Computed values

When LaPdSbO6 [P312, No. 149] is calculated with r²SCAN+rVV10, the net magnetic moment μ is 0.00 Bohr magnetons per atom.
When CsNiBr3 [P63/mmc] is calculated with PBE, the net magnetic moment μ is 0.00 Bohr magnetons per atom.
When LiCu3HfS4 [P-43m, No. 215] is calculated with PBE, the net magnetic moment μ is 0.00 Bohr magnetons per atom.
We ran r2SCAN on LiLuMgWO6 [R3] and found that its net magnetic moment μ is 0.00 Bohr magnetons per atom.
When SmAu2In [Fm-3m, No. 225] is calculated with PBE (remark: 4f moments left out), the net magnetic moment μ is 0.00 Bohr magnetons per atom.
We ran HSE06 on Na2Ni3O6 [C2/m, No. 12] and found that its net magnetic moment μ is 0.00 Bohr magnetons per atom.
We ran r2SCAN on Y3Pt5Al6 [P-3m1] and found that its net magnetic moment μ is 0.00 Bohr magnetons per atom.
We ran r²SCAN0 on tetragonal LiYF4 and found that its net magnetic moment μ is 0.00 Bohr magnetons per atom.
We ran r2SCAN on V4SiSb2 [I4/mcm, No. 140] and found that its net magnetic moment μ is 0.00 Bohr magnetons per atom.
When Eu4Bi3 [I-43d, No. 220] is calculated with r²SCAN+rVV10 (remark: the magnetic order is undecided), the net magnetic moment μ is 3.87 Bohr magnetons per atom.
We ran r²SCAN+U on MnVF6 [P-1, No. 2] and found that its net magnetic moment μ is 0.75 Bohr magnetons per atom.
We ran r²SCAN+rVV10 on K2AgVSe4 [Fddd] and found that its net magnetic moment μ is 0.00 Bohr magnetons per atom.
We ran r²SCAN+D4 on CNSI [P21] and found that its net magnetic moment μ is 0.00 Bohr magnetons per atom.
We ran r²SCAN+rVV10 on CsHfO2F [P4/mmm] and found that its net magnetic moment μ is 0.00 Bohr magnetons per atom.
When Hf3Zr2BeSb3 [P6_3/mcm, No. 193] is calculated with r²SCAN+rVV10, the net magnetic moment μ is 0.00 Bohr magnetons per atom.
When LaSiSb [Cmcm, No. 63] is calculated with r²SCAN+rVV10, the net magnetic moment μ is 0.00 Bohr magnetons per atom.